When Pt3In4 [R-3m, #166] is calculated with MACE-MPA-0 (machine-learned potential) (remark: doubtful: the cell is unstable against strain in DFT), the Voigt–Reuss–Hill shear modulus is 18.76 GPa, the isotropic Young's modulus in the Voigt–Reuss–Hill (VRH) scheme is 53.09 GPa, the elastic modulus C11 is 143.7 GPa, the elastic modulus C12 is 96.23 GPa, the elastic modulus C13 is 78.63 GPa and the elastic modulus C33 is 144.3 GPa.